## alpha-As$_2$Te$_3$, W substitutional on As, 4i site, CN = 6 (Te), d$_{avg}$ = 2.87 Å, each μ equal to that of the pure element
r²SCAN+rVV10 with HSE06 band edges results
remark: not checked against measurements
formation energy with the Fermi level at midgap: 0.86 eV
q minimizing the formation energy E$_f$(q) at E$_F$ = E$_g$/2 above the VBM: 1 e

## h-BN (P6$_3$/mmc), Ar at an interstitial site, Δμ$_i$ = 0 for all elements, relative to the elemental phases
r²SCAN+rVV10 with HSE06 band edges results
remark: a lower state may be missing; not converged with the cell's size; not checked against measurements
formation energy with the Fermi level at midgap: 3.83 eV
q minimizing the formation energy E$_f$(q) at E$_F$ = E$_g$/2 above the VBM: 0.00 e

## sinoite (Si$_2$ON$_2$), Zn substitutional on Si, Δμ$_i$ = 0 for all elements, relative to the elemental phases
r²SCAN with HSE06 band edges results
remark: an unsure finite-size correction; not checked against measurements
formation energy with the Fermi level at midgap: 4.46 eV
q minimizing the formation energy E$_f$(q) at E$_F$ = E$_g$/2 above the VBM: -2 e

## InP, Sb substitutional on In, Δμ$_i$ = 0 for all elements, relative to the elemental phases
HSE06 results
remark: not checked against measurements
formation energy with the Fermi level at midgap: 1.91 eV
q minimizing the formation energy E$_f$(q) at E$_F$ = E$_g$/2 above the VBM: 2 e
charge-state +2 formation energy (E$_F$ at the VB maximum): 0.50 eV
charge-state +1 formation energy (E$_F$ at the VB maximum): 1.35 eV
charge-state 0 formation energy (E$_F$ at the VB maximum): 2.54 eV

## ZnTe, Si substitutional on Te, Δμ$_i$ = 0 for all elements, relative to the elemental phases
r²SCAN+rVV10 with HSE06 band edges results
remark: not checked against measurements
formation energy with the Fermi level at midgap: 2.86 eV
q minimizing the formation energy E$_f$(q) at E$_F$ = E$_g$/2 above the VBM: -2 e

## As2Se3 (C2/m), interstitial N, with the pure elements as reservoirs
r²SCAN+rVV10 with HSE06 band edges results
remark: a lower state may be missing; not checked against measurements
formation energy with the Fermi level at midgap: 1.82 eV
q minimizing the formation energy E$_f$(q) at E$_F$ = E$_g$/2 above the VBM: -1 e

## ZnInGaO$_4$ (R3m), Nb substitutional on Ga, Δμ$_i$ = 0 for all elements, relative to the elemental phases
HSE06 results
remark: a hybrid suits this metal reservoir poorly; not checked against measurements
formation energy with the Fermi level at midgap: -3.25 eV
q minimizing the formation energy E$_f$(q) at E$_F$ = E$_g$/2 above the VBM: 2 e
charge-state +2 formation energy (E$_F$ at the VB maximum): -6.29 eV

## AlAs, Mg substitutional on Al, Δμ$_i$ = 0 for all elements, relative to the elemental phases
r²SCAN with HSE06 band edges results
remark: not checked against measurements
formation energy with the Fermi level at midgap: 0.39 eV
q minimizing the formation energy E$_f$(q) at E$_F$ = E$_g$/2 above the VBM: -1 e

## alpha-AlF$_3$, As substitutional on F, Δμ$_i$ = 0 for all elements, relative to the elemental phases
r²SCAN with HSE06 band edges results
remark: not converged with the cell's size; not checked against measurements
formation energy with the Fermi level at midgap: 9.83 eV
q minimizing the formation energy E$_f$(q) at E$_F$ = E$_g$/2 above the VBM: 1 e

## ordered Hf$_{0.5}$Zr$_{0.5}$O$_2$ (Cmmm), Co substitutional on Zr, Δμ$_i$ = 0 for all elements, relative to the elemental phases
rev-vdW-DF2 with HSE06 band edges results
remark: not checked against measurements
formation energy with the Fermi level at midgap: 8.30 eV
q minimizing the formation energy E$_f$(q) at E$_F$ = E$_g$/2 above the VBM: -2 e

## AlN, La substitutional on Al, Δμ$_i$ = 0 for all elements, relative to the elemental phases
r²SCAN with HSE06 band edges results
remark: not converged with the cell's size; not checked against measurements
formation energy with the Fermi level at midgap: 3.33 eV
q minimizing the formation energy E$_f$(q) at E$_F$ = E$_g$/2 above the VBM: 0.00 e

## ordered In$_{0.75}$Al$_{0.25}$As (P$\bar{4}$3m), Ru substitutional on In, chemically ordered alloy, elemental reservoirs (Δμ$_i$ = 0 for all species)
r²SCAN+rVV10 with HSE06 band edges results
remark: not checked against measurements
formation energy with the Fermi level at midgap: 2.19 eV
q minimizing the formation energy E$_f$(q) at E$_F$ = E$_g$/2 above the VBM: 1 e

## 2H-WSe$_2$, Si at an interstitial site, Δμ$_i$ = 0 for all elements, relative to the elemental phases
r²SCAN+rVV10 with HSE06 band edges results
remark: a lower state may be missing; not checked against measurements
formation energy with the Fermi level at midgap: 4.13 eV
q minimizing the formation energy E$_f$(q) at E$_F$ = E$_g$/2 above the VBM: 2 e

## 4H-SiC, Zn substitutional on Si, Wyckoff 2b, 4 × C at ⟨d⟩ = 1.89 Å, all Δμ = 0 relative to the elements
r²SCAN with HSE06 band edges results
remark: not checked against measurements
formation energy with the Fermi level at midgap: 3.92 eV
q minimizing the formation energy E$_f$(q) at E$_F$ = E$_g$/2 above the VBM: -2 e

## zinc-blende GaAs (F-43m), interstitial K, with the pure elements as reservoirs
HSE06 results
remark: a lower state may be missing; not checked against measurements
formation energy with the Fermi level at midgap: 2.66 eV
q minimizing the formation energy E$_f$(q) at E$_F$ = E$_g$/2 above the VBM: 1 e
charge-state +1 formation energy (E$_F$ at the VB maximum): 1.98 eV

## rutile TiO$_2$, As at an interstitial site, Δμ$_i$ = 0 for all elements, relative to the elemental phases
HSE06 results
remark: a lower state may be missing; an unsure finite-size correction; not checked against measurements
formation energy with the Fermi level at midgap: -2.06 eV
q minimizing the formation energy E$_f$(q) at E$_F$ = E$_g$/2 above the VBM: 5 e
charge-state +5 formation energy (E$_F$ at the VB maximum): -10.58 eV

## ordered In$_{0.125}$Al$_{0.875}$N (Cm), C substitutional on In, chemically ordered alloy, elemental reservoirs (Δμ$_i$ = 0 for all species)
r²SCAN with HSE06 band edges results
remark: not checked against measurements
formation energy with the Fermi level at midgap: 2.71 eV
q minimizing the formation energy E$_f$(q) at E$_F$ = E$_g$/2 above the VBM: 1 e

## rutile GeO$_2$, Si at an interstitial site, Δμ$_i$ = 0 for all elements, relative to the elemental phases
HSE06 results
remark: a lower state may be missing; not checked against measurements
formation energy with the Fermi level at midgap: -1.42 eV
q minimizing the formation energy E$_f$(q) at E$_F$ = E$_g$/2 above the VBM: 4 e
charge-state +4 formation energy (E$_F$ at the VB maximum): -9.04 eV
charge-state +2 formation energy (E$_F$ at the VB maximum): -3.34 eV

## GaP, Sb substitutional on Ga, Δμ$_i$ = 0 for all elements, relative to the elemental phases
HSE06 results
remark: not checked against measurements
formation energy with the Fermi level at midgap: 3.19 eV
q minimizing the formation energy E$_f$(q) at E$_F$ = E$_g$/2 above the VBM: 1 e
charge-state +2 formation energy (E$_F$ at the VB maximum): 1.02 eV
charge-state +1 formation energy (E$_F$ at the VB maximum): 2.06 eV
charge-state 0 formation energy (E$_F$ at the VB maximum): 3.42 eV
charge-state -1 formation energy (E$_F$ at the VB maximum): 5.61 eV

## tetragonal BaTiO3 (P4mm), Sn on Ti's site, with the pure elements as reservoirs
r²SCAN with HSE06 band edges results
remark: the perfect host is probably unstable at 0 K; not checked against measurements
formation energy with the Fermi level at midgap: 4.81 eV
q minimizing the formation energy E$_f$(q) at E$_F$ = E$_g$/2 above the VBM: 0.00 e

## hexagonal La$_2$O$_3$ (P$\bar{3}$m1), H substitutional on O, site 1a, first shell 6 × La and 6 × O at 2.94 Å on average, μ$_i$ = μ$_i$(elemental)
HSE06 results
remark: a lower state may be missing; not checked against measurements
formation energy with the Fermi level at midgap: 3.36 eV
q minimizing the formation energy E$_f$(q) at E$_F$ = E$_g$/2 above the VBM: 1 e
charge-state +1 formation energy (E$_F$ at the VB maximum): 0.72 eV

## MgAl2O4 spinel (Fd-3m), C on O's site, with the pure elements as reservoirs
r²SCAN with HSE06 band edges results
remark: not checked against measurements
formation energy with the Fermi level at midgap: 10.29 eV
q minimizing the formation energy E$_f$(q) at E$_F$ = E$_g$/2 above the VBM: 0.00 e

## cuprite (Cu$_2$O), K substitutional on Cu, Δμ$_i$ = 0 for all elements, relative to the elemental phases
r²SCAN with HSE06 band edges results
remark: not converged with the cell's size; not checked against measurements
formation energy with the Fermi level at midgap: -0.81 eV
q minimizing the formation energy E$_f$(q) at E$_F$ = E$_g$/2 above the VBM: 0.00 e

## GaSb, C at an interstitial site, Δμ$_i$ = 0 for all elements, relative to the elemental phases
r²SCAN+rVV10 with HSE06 band edges results
remark: an unsure finite-size correction; a lower state may be missing; not converged with the cell's size; not checked against measurements
formation energy with the Fermi level at midgap: 4.52 eV
q minimizing the formation energy E$_f$(q) at E$_F$ = E$_g$/2 above the VBM: 0.00 e

## wurtzite CdS, Al at an interstitial site, Δμ$_i$ = 0 for all elements, relative to the elemental phases
rev-vdW-DF2 with HSE06 band edges results
remark: a lower state may be missing; the guest may have taken a host atom's site; an unsure finite-size correction; not checked against measurements
formation energy with the Fermi level at midgap: 0.14 eV
q minimizing the formation energy E$_f$(q) at E$_F$ = E$_g$/2 above the VBM: 3 e

## zincblende Ge$_{0.5}$Si$_{0.5}$, Br substitutional on Ge, Δμ$_i$ = 0 for all elements, relative to the elemental phases
HSE06 results
remark: a lower state may be missing; not checked against measurements
formation energy with the Fermi level at midgap: 3.48 eV
q minimizing the formation energy E$_f$(q) at E$_F$ = E$_g$/2 above the VBM: 1 e
charge-state +1 formation energy (E$_F$ at the VB maximum): 2.93 eV
charge-state 0 formation energy (E$_F$ at the VB maximum): 3.67 eV

## zinc-blende ZnSe (F-43m), In on Zn's site, with the pure elements as reservoirs
rev-vdW-DF2 with HSE06 band edges results
remark: not checked against measurements
formation energy with the Fermi level at midgap: 0.59 eV
q minimizing the formation energy E$_f$(q) at E$_F$ = E$_g$/2 above the VBM: 1 e

## α-TeO$_2$, B substitutional on Te, Δμ$_i$ = 0 for all elements, relative to the elemental phases
r²SCAN with HSE06 band edges results
remark: not checked against measurements
formation energy with the Fermi level at midgap: -2.55 eV
q minimizing the formation energy E$_f$(q) at E$_F$ = E$_g$/2 above the VBM: -1 e

## GaN, P at an interstitial site, Δμ$_i$ = 0 for all elements, relative to the elemental phases
HSE06 results
remark: a lower state may be missing; not checked against measurements
formation energy with the Fermi level at midgap: 6.56 eV
q minimizing the formation energy E$_f$(q) at E$_F$ = E$_g$/2 above the VBM: 1 e
charge-state +3 formation energy (E$_F$ at the VB maximum): 1.77 eV
charge-state +1 formation energy (E$_F$ at the VB maximum): 4.96 eV
charge-state 0 formation energy (E$_F$ at the VB maximum): 6.75 eV
charge-state -1 formation energy (E$_F$ at the VB maximum): 9.57 eV

## FeSi-type RuSi (P213), Ge on Si's site, with the pure elements as reservoirs
rev-vdW-DF2 with HSE06 band edges results
remark: an unsure finite-size correction; not checked against measurements
formation energy with the Fermi level at midgap: 0.84 eV
q minimizing the formation energy E$_f$(q) at E$_F$ = E$_g$/2 above the VBM: 0.00 e

## rhombohedral YOF (R$\bar{3}$m), W substitutional on Y, Δμ$_i$ = 0 for all elements, relative to the elemental phases
HSE06 results
remark: a hybrid suits this metal reservoir poorly; not checked against measurements
formation energy with the Fermi level at midgap: 6.87 eV
q minimizing the formation energy E$_f$(q) at E$_F$ = E$_g$/2 above the VBM: 2 e
charge-state +3 formation energy (E$_F$ at the VB maximum): -2.57 eV
charge-state +2 formation energy (E$_F$ at the VB maximum): 0.24 eV
charge-state +1 formation energy (E$_F$ at the VB maximum): 3.74 eV
charge-state -1 formation energy (E$_F$ at the VB maximum): 13.88 eV

## bixbyite In$_2$O$_3$ (Ia$\bar{3}$), Ba substitutional on In, 8a site, 6-fold coordinated by O, average neighbour distance 2.18 Å, with elemental reservoirs
HSE06 results
remark: a lower state may be missing; not checked against measurements
formation energy with the Fermi level at midgap: 1.04 eV
q minimizing the formation energy E$_f$(q) at E$_F$ = E$_g$/2 above the VBM: -1 e
charge-state +3 formation energy (E$_F$ at the VB maximum): -0.06 eV
charge-state 0 formation energy (E$_F$ at the VB maximum): 1.59 eV
charge-state -1 formation energy (E$_F$ at the VB maximum): 2.35 eV